Relaxed structures from a DFT study of S on C's site in B4C (Cm)

They can include metastable forms and reference structures, such as a clean host or a free molecule. Learned potentials proposed many of the starting structures, and made any amorphous part.

A periodic cell (B96C23S, charge -2), relaxed in r2SCAN with forces of up to 0.54 eV/Å left:
120
Lattice="-4.8622 0 8.8409 -8.7521 -5.594 -0.0004 8.7521 -5.594 0.0004" pbc="T T T"
B -4.409 -8.354 0.03
C -2.664 -8.374 0.002
B 4.348 -8.402 0.002
B 0.849 -9.766 0.492
B 0.882 -7.043 0.493
B 5.219 -6.957 0.522
B -3.512 -4.236 0.541
B 5.219 -4.218 0.531
B 0.867 -4.145 0.488
B 0.872 -1.487 0.466
B -3.516 -6.931 0.585
B -2.022 -9.281 1.344
B -6.41 -6.522 1.307
B 2.394 -6.507 1.307
B -6.405 -4.715 1.301
B 2.385 -4.692 1.318
B -2.008 -3.708 1.348
B -2.022 -1.906 1.328
B -0.606 -10.285 1.404
B -2.011 -7.476 1.384
B 3.792 -7.499 1.423
B -0.555 -6.516 1.414
B -0.561 -4.702 1.414
B -4.965 -3.73 1.449
B 3.791 -3.689 1.438
B -0.601 -0.927 1.394
B -4.964 -7.459 1.466
B 0.902 -9.767 2.239
B 0.985 -7.048 2.218
B 0.941 -4.195 2.246
B 0.886 -1.465 2.232
B 5.298 -6.973 2.266
B -3.428 -4.239 2.306
B 5.304 -4.21 2.276
B -3.477 -6.9 2.387
B -7.052 -5.619 2.67
B 1.856 -5.615 2.734
B -2.574 -8.389 2.804
B -2.574 -2.786 2.783
B -4.366 -8.382 2.92
B 0.117 -5.672 2.862
B -8.793 -5.614 2.865
B -4.369 -2.806 2.904
C 1.062 -8.403 3.073
C 5.435 -5.598 3.096
C 1.019 -2.823 3.098
C -3.185 -5.517 3.162
B -0.267 -8.392 3.607
B 4.091 -5.599 3.561
B -0.312 -2.881 3.646
S -5.853 -5.599 3.98
C -1.607 -8.475 4.069
B -1.978 -5.624 4.104
C 2.752 -5.607 4.064
C -1.667 -2.802 4.099
C -0.472 -5.805 4.321
C -5.089 -8.45 4.4
B 1.896 -8.364 4.417
C -9.477 -5.62 4.382
C -5.092 -2.757 4.41
B 1.908 -2.839 4.411
B -2.457 -0.027 4.427
B -3.305 -5.152 4.84
B -1.579 -9.79 4.939
B -1.459 -7.122 4.922
B 2.783 -6.945 4.944
B 2.785 -4.266 4.941
B -5.929 -7.09 4.979
B -5.959 -4.121 4.987
B -1.783 -4.107 5.044
B -1.569 -1.447 4.953
B -4.396 -7.58 5.734
B -3.011 -6.571 5.693
B -8.823 -4.709 5.75
B -0.083 -4.717 5.691
B -4.457 -9.353 5.773
B -8.813 -6.506 5.758
B -0.032 -6.545 5.758
B 1.332 -3.732 5.844
B -4.488 -3.612 5.816
B -4.484 -1.851 5.795
B -3.017 -10.308 5.856
B -7.396 -7.51 5.854
B 1.348 -7.487 5.868
B -7.421 -3.693 5.851
B -3.016 -0.922 5.876
B -3.012 -4.225 6.289
B -1.503 -9.773 6.687
B -5.863 -6.99 6.689
B -1.511 -6.991 6.656
B 2.831 -6.954 6.7
B -5.898 -4.2 6.712
B 2.848 -4.236 6.692
B -1.361 -4.104 6.703
B -1.479 -1.448 6.713
B -5.004 -8.419 7.201
B -9.37 -5.601 7.212
B -0.609 -5.607 7.183
B -6.808 -8.396 7.334
B -11.167 -5.609 7.319
B -2.425 -5.559 7.318
B -6.835 -2.784 7.334
B -5.086 -2.755 7.272
C -1.366 -8.386 7.501
C -5.742 -5.603 7.501
C 2.973 -5.592 7.522
B -2.802 -3.079 7.535
C -1.308 -2.777 7.551
B -2.714 -8.362 7.94
B -7.078 -5.605 8.015
B 1.632 -5.583 7.997
C -4.024 -2.808 8.438
C -4.044 -8.409 8.474
C -8.42 -5.593 8.51
C 0.306 -5.589 8.513
C -11.91 -5.617 8.786
B -4.855 -5.598 8.826
C -3.108 -5.607 8.803
B 3.865 -5.614 8.822
C -7.544 -2.791 8.815

A periodic cell (B96C23S, charge -1, atomic moments summing to 0.6 μB), relaxed in r2SCAN with forces of up to 0.11 eV/Å left:
120
Lattice="-4.8622 0 8.8409 -8.7521 -5.594 -0.0004 8.7521 -5.594 0.0004" pbc="T T T"
B 4.35 -8.401 0
B 4.325 -2.771 0.016
B 0.847 -9.765 0.498
B 0.878 -7.044 0.504
B 5.22 -6.957 0.523
B -3.514 -4.237 0.533
B 0.862 -4.153 0.497
B 5.215 -4.218 0.528
B 0.876 -1.484 0.468
B -3.524 -6.939 0.567
B -2.026 -9.284 1.34
B -6.405 -6.517 1.304
B 2.394 -6.507 1.321
B -6.401 -4.713 1.301
B 2.385 -4.694 1.326
B -2.009 -3.708 1.343
B -2.019 -1.906 1.327
B -0.608 -10.285 1.406
B -2.018 -7.482 1.374
B 3.793 -7.499 1.426
B -0.561 -6.516 1.42
B -0.565 -4.702 1.419
B -4.964 -3.729 1.444
B 3.786 -3.691 1.436
B -0.599 -0.927 1.395
B -4.971 -7.463 1.456
B 0.905 -9.768 2.24
B 0.978 -7.044 2.232
B 0.895 -1.46 2.231
B 5.302 -6.973 2.267
B -3.43 -4.24 2.293
B 0.945 -4.191 2.252
B 5.301 -4.211 2.273
B -3.483 -6.912 2.364
B -7.044 -5.614 2.671
B 1.858 -5.609 2.748
B -2.58 -8.389 2.798
B -2.573 -2.792 2.778
B -4.37 -8.379 2.918
B 0.118 -5.657 2.87
B -8.789 -5.613 2.865
B -4.369 -2.807 2.903
C 1.062 -8.405 3.078
C 5.438 -5.598 3.092
C -3.2 -5.532 3.135
C 1.033 -2.817 3.096
B -0.277 -8.404 3.577
B 4.097 -5.595 3.562
B -0.306 -2.856 3.609
S -5.819 -5.594 3.973
C -1.612 -8.451 4.071
B -1.984 -5.649 4.057
C 2.76 -5.598 4.073
C -1.653 -2.815 4.093
C -0.477 -5.776 4.347
C -5.084 -8.433 4.404
B 1.896 -8.362 4.421
C -9.476 -5.617 4.38
C -5.099 -2.757 4.406
B 1.908 -2.833 4.418
B -2.455 -0.022 4.42
B -3.305 -5.137 4.753
B -1.576 -9.783 4.938
B -1.469 -7.1 4.924
B 2.792 -6.942 4.944
B 2.798 -4.252 4.944
B -1.573 -1.45 4.948
B -5.932 -7.079 4.986
B -1.752 -4.153 4.996
B -5.958 -4.115 4.99
B -0.057 -4.729 5.716
B -4.444 -9.329 5.775
B -4.408 -7.543 5.757
B -8.817 -6.509 5.758
B -3.009 -6.509 5.766
B -0.019 -6.532 5.758
B -8.82 -4.711 5.753
B -4.488 -3.603 5.825
B -4.48 -1.851 5.797
B -3.014 -10.3 5.854
B -7.399 -7.508 5.859
B 1.356 -7.479 5.87
B -7.417 -3.69 5.858
B 1.345 -3.728 5.854
B -3.018 -0.916 5.868
B -3.043 -4.351 6.248
B -1.501 -9.777 6.687
B -5.871 -6.983 6.701
B -1.508 -7.003 6.662
B 2.833 -6.947 6.705
B -5.902 -4.194 6.719
B 2.86 -4.227 6.695
B -1.381 -4.13 6.687
B -1.492 -1.452 6.703
B -5.001 -8.407 7.21
B -9.374 -5.606 7.209
B -0.602 -5.606 7.194
B -6.808 -8.396 7.338
B -11.17 -5.612 7.316
B -6.837 -2.775 7.337
B -5.087 -2.751 7.275
B -2.388 -5.599 7.352
C -1.372 -8.391 7.501
C -5.744 -5.595 7.509
C 2.979 -5.585 7.522
C -1.351 -2.798 7.532
B -2.831 -3.112 7.568
B -2.713 -8.39 7.97
B -7.084 -5.601 8.015
B 1.641 -5.579 8.006
C -4.037 -2.815 8.45
C -4.047 -8.406 8.485
C -8.427 -5.596 8.504
C 0.31 -5.589 8.513
C -7.535 -8.378 8.835
C -11.909 -5.616 8.786
B -4.857 -5.602 8.832
C -3.103 -5.614 8.82
B 3.869 -5.612 8.822
C -7.544 -2.789 8.814

A periodic cell (B96C23S, charge -2), relaxed in r2SCAN with forces of up to 0.24 eV/Å left:
120
Lattice="-4.8622 0 8.8409 -8.7521 -5.594 -0.0004 8.7521 -5.594 0.0004" pbc="T T T"
B -0.003 -5.596 0.002
B 0.879 -9.75 0.523
B -3.505 -6.964 0.51
B 0.874 -7.03 0.523
B 5.284 -6.924 0.479
B 5.291 -4.26 0.478
B -3.505 -4.212 0.508
B 0.868 -4.153 0.521
B 0.882 -1.433 0.518
B -1.986 -9.303 1.332
B -1.991 -7.502 1.349
B 2.382 -6.487 1.334
B 2.383 -4.701 1.327
B -1.993 -3.683 1.347
B -1.985 -1.885 1.327
B -0.57 -10.279 1.416
B -4.961 -7.514 1.415
B 3.82 -7.443 1.395
B -6.364 -6.496 1.357
B -0.568 -6.498 1.444
B -6.363 -4.696 1.353
B -0.568 -4.684 1.439
B -4.962 -3.663 1.419
B 3.818 -3.737 1.398
B -0.57 -0.903 1.417
B -3.476 -7.089 2.227
B 5.326 -6.943 2.247
B -3.466 -4.089 2.221
B 0.937 -9.762 2.268
B 0.958 -7.014 2.273
B 0.954 -4.169 2.271
B 5.326 -4.24 2.25
B 0.935 -1.423 2.267
B -2.553 -8.425 2.79
B -6.942 -5.595 2.788
B 1.836 -5.588 2.785
B -2.558 -2.754 2.791
B -4.383 -8.439 2.89
B -8.738 -5.592 2.884
B 0.048 -5.59 2.909
B -4.389 -2.734 2.885
C 1.07 -8.378 3.099
C 5.452 -5.593 3.096
C 1.066 -2.803 3.103
S -3.458 -5.577 3.219
B -0.259 -8.414 3.603
B 4.113 -5.597 3.591
B -0.269 -2.778 3.587
C -1.609 -8.404 4.087
C -6.205 -5.604 4.124
C 2.775 -5.582 4.074
C -1.613 -2.782 4.086
C -5.095 -8.413 4.374
B 1.922 -8.395 4.446
C -9.455 -5.593 4.39
C -0.627 -5.581 4.417
C -5.1 -2.732 4.358
B -2.433 -0.002 4.422
B -2.246 -5.592 4.538
B -4.745 -5.522 4.485
B 1.91 -2.798 4.454
B 2.856 -6.962 4.93
B -6.002 -6.915 4.949
B 2.852 -4.217 4.938
B -1.554 -1.421 4.949
B -1.562 -9.766 4.95
B -1.529 -7.071 4.985
B -6.031 -4.293 4.955
B -1.53 -4.116 4.988
B -4.451 -3.931 5.619
B -4.442 -7.343 5.665
B -4.421 -9.28 5.776
B -8.795 -6.502 5.775
B -0.017 -6.49 5.808
B -8.801 -4.682 5.769
B -0.006 -4.704 5.804
B -4.421 -1.923 5.775
B -3.012 -10.275 5.854
B -7.394 -7.513 5.864
B 1.397 -7.412 5.91
B -2.969 -6.499 5.873
B -2.951 -4.693 5.89
B 1.4 -3.765 5.907
B -7.404 -3.665 5.864
B -3.01 -0.919 5.854
B -1.489 -9.77 6.696
B -5.887 -6.982 6.705
B -1.44 -7.022 6.713
B 2.893 -6.94 6.698
B -5.896 -4.213 6.714
B -1.444 -4.168 6.715
B 2.901 -4.244 6.702
B -1.484 -1.415 6.696
B -4.956 -8.397 7.181
B -9.361 -5.59 7.211
B -0.611 -5.596 7.242
B -4.96 -2.783 7.176
B -6.74 -8.39 7.342
B -11.159 -5.594 7.327
B -2.395 -5.605 7.341
B -6.736 -2.809 7.347
C -1.341 -8.399 7.52
C -5.732 -5.607 7.532
C 3.11 -5.593 7.517
C -1.35 -2.788 7.521
B 1.659 -5.638 7.579
B -2.693 -8.393 7.977
B -7.068 -5.567 7.994
B -2.71 -2.789 7.956
C 0.421 -5.597 8.443
C -4.025 -8.384 8.497
C -8.413 -5.588 8.511
C -4.034 -2.802 8.496
B -4.86 -11.185 8.837
C -7.485 -8.398 8.812
B -0.469 -8.376 8.827
C -11.873 -5.594 8.824
C -3.129 -5.595 8.818
C -7.48 -2.784 8.813
B -0.475 -2.808 8.829

A periodic cell (B96C23S, charge -1, atomic moments summing to 0.5 μB), relaxed in r2SCAN with forces of up to 0.29 eV/Å left:
120
Lattice="-4.8622 0 8.8409 -8.7521 -5.594 -0.0004 8.7521 -5.594 0.0004" pbc="T T T"
B 0.863 -9.749 0.513
B -3.515 -6.969 0.504
B 0.866 -7.031 0.519
B 5.265 -6.932 0.492
B 5.269 -4.252 0.49
B -3.511 -4.216 0.501
B 0.861 -4.156 0.518
B 0.87 -1.433 0.513
B -1.996 -9.305 1.331
B -1.998 -7.507 1.34
B -6.375 -6.494 1.349
B 2.373 -6.49 1.334
B -6.376 -4.695 1.341
B 2.374 -4.701 1.328
B -1.999 -3.682 1.339
B -1.996 -1.885 1.327
B -0.581 -10.282 1.412
B -4.973 -7.514 1.411
B 3.805 -7.453 1.401
B -0.577 -6.5 1.438
B -0.578 -4.685 1.435
B -4.973 -3.671 1.414
B 3.804 -3.734 1.4
B -0.58 -0.904 1.415
B -3.48 -7.098 2.214
B -3.474 -4.092 2.214
B 0.927 -9.763 2.259
B 0.946 -7.015 2.269
B 5.314 -6.948 2.253
B 0.944 -4.169 2.268
B 5.316 -4.24 2.252
B 0.929 -1.421 2.26
B -2.559 -8.427 2.787
B -6.948 -5.589 2.781
B 1.826 -5.591 2.783
B -2.56 -2.759 2.787
B -4.39 -8.441 2.887
B -8.744 -5.592 2.88
B 0.039 -5.592 2.907
B -4.388 -2.752 2.887
C 1.062 -8.386 3.096
C 5.445 -5.594 3.094
C 1.062 -2.8 3.094
S -3.437 -5.593 3.195
B -0.274 -8.402 3.581
B 4.106 -5.588 3.586
B -0.274 -2.78 3.575
C -1.616 -8.399 4.084
C -6.199 -5.591 4.118
C 2.767 -5.592 4.074
C -1.615 -2.783 4.082
C -5.096 -8.419 4.372
B 1.918 -8.394 4.434
C -9.459 -5.592 4.386
C -0.625 -5.585 4.419
B 6.313 -5.593 4.417
C -5.096 -2.773 4.372
B 1.917 -2.792 4.435
B -4.747 -5.634 4.458
B -2.244 -5.585 4.533
B -1.566 -9.762 4.946
B 2.831 -6.964 4.931
B 2.842 -4.223 4.936
B -1.564 -1.423 4.944
B -1.538 -7.069 4.985
B -6.049 -6.907 4.956
B -6.01 -4.274 4.954
B -1.534 -4.112 4.986
B -4.456 -7.32 5.64
B -4.447 -3.806 5.69
B -3.015 -10.271 5.849
B -4.429 -9.275 5.766
B -8.812 -6.504 5.769
B -0.012 -6.489 5.806
B -8.808 -4.691 5.766
B -0.003 -4.704 5.805
B -4.429 -1.912 5.755
B -3.016 -0.911 5.848
B -7.413 -7.517 5.865
B 1.388 -7.448 5.883
B -2.973 -6.49 5.87
B -2.969 -4.683 5.874
B -7.402 -3.679 5.867
B 1.389 -3.744 5.891
B -1.494 -9.769 6.692
B -5.903 -6.973 6.7
B -1.444 -7.019 6.708
B 2.899 -6.955 6.685
B -5.896 -4.211 6.707
B -1.446 -4.167 6.71
B 2.9 -4.231 6.688
B -1.498 -1.417 6.691
B -4.968 -8.388 7.176
B -9.373 -5.594 7.208
B -0.612 -5.596 7.235
B -4.972 -2.799 7.18
B -6.752 -8.392 7.337
B -11.17 -5.592 7.321
B -2.412 -5.598 7.332
B -6.763 -2.795 7.333
C -1.354 -8.396 7.516
C -5.748 -5.593 7.528
C 3.075 -5.596 7.5
C -1.357 -2.789 7.517
B 1.652 -5.586 7.709
B -2.706 -8.391 7.972
B -7.086 -5.596 7.993
B -2.705 -2.798 7.977
C -4.04 -8.381 8.489
C -8.428 -5.594 8.507
C 0.387 -5.595 8.469
C -4.04 -2.801 8.49
C -7.496 -8.401 8.808
B -0.487 -8.378 8.827
C -11.888 -5.592 8.812
B -4.876 -5.595 8.839
C -3.138 -5.594 8.814
B 3.879 -5.594 8.828
C -7.496 -2.781 8.808
B -0.485 -2.809 8.826
